Simulation summary

normal Ge-O bond in the near-interface region of the GeO$_2$/Ge(001) stack, 1.4 Å into the amorphous GeO2 from interface 1, total charge 0, reaction: among the atoms of Ge-O + H2O, a step that breaks Ge-O and O-H and forms Ge-O and O-H by DFT (r2SCAN) (remark: one path at one site in one model; not checked against measurements) → ΔE$_{IS}$ vs. neutral site + H$_2$O(g) -0.27 eV, E$_{FS}$ − E(site⁰) − E(H$_2$O, gas) -0.01 eV
O-vacancy center near the interface of a nitrided SiO$_2$ gate dielectric on polar-oriented 4H-SiC, 5.6 Å into the amorphous SiO2 from interface 1, the Si face, (0001), of 4H-SiC against nitrided SiO2, total charge 0, reaction: Si-Si + H2O → Si-OH + H-Si by r²SCAN+rVV10 (remark: one path at one site in one model; may include a change elsewhere in the stack; not checked against measurements) → ΔE$_{IS}$ vs. neutral site + H$_2$O(g) -0.51 eV, apparent reaction barrier measured from the isolated neutral site and gaseous H$_2$O 0.59 eV, E$_{FS}$ − E(site⁰) − E(H$_2$O, gas) -2.81 eV
V_O near the interface of HfO$_2$/SiO$_2$ on Si$_{0.75}$Ge$_{0.25}$(001) pseudomorphically strained to Si, 2.6 Å into the amorphous SiO2 from interface 1, the upper (001) face of Si0.75Ge0.25 against SiO2, total charge 0, reaction: among the atoms of Si-Si + H2O, a step that breaks Si-H and O-H and forms Si-H and O-H by r²SCAN+rVV10 (remark: one path at one site in one model; not checked against measurements) → ΔE$_{IS}$ vs. neutral site + H$_2$O(g) -3.07 eV, E$_{FS}$ − E(site⁰) − E(H$_2$O, gas) -3.05 eV